First-principles data

Cl–Si(100)(2×1) with one Si–Cl bond per dimer atom, Xe atom (no bond to the surface) of reacted XeF2 (split into Xe (with no bond to the surface) and 2 × F (on Si)), surface coverage 0.85 nm⁻²
functional: HSE06 ΔSCF on r2SCAN+rVV10 geometries
remark: not checked against measurements; other products may be lower
core-level Xe 3d5/2 binding-energy shift (relative to Xe bonded to 2 F in gaseous XeF2): -4.35 eV

amorphous SiO2 with 4.1 Si-CH3 groups/nm², Xe atom (no bond to the surface) of reacted XeF2 (split into Xe (with no bond to the surface), CH3F (with CH3 from the slab, with no bond to the surface) and F (on Si)), surface coverage 0.69 nm⁻²
functional: HSE06 ΔSCF on r2SCAN+rVV10 geometries
remark: not checked against measurements; one small patch, and a learned potential made the glass; other products may be lower
core-level Xe 3d5/2 binding-energy shift (relative to Xe bonded to 2 F in gaseous XeF2): -4.70 eV